VASP (PBE) and PyCCE run on NV⁻ in 3C-SiC with back Sn, 1.1% ¹³C and 4.7% ²⁹Si finished: isotropic part of the ¹³C hyperfine tensor at C1 = 60.1 MHz, expected number of nuclear memories per defect = 0.480, T2,Ramsey = 2.09 µs, spin-echo decoherence time T2 = 1.39 ms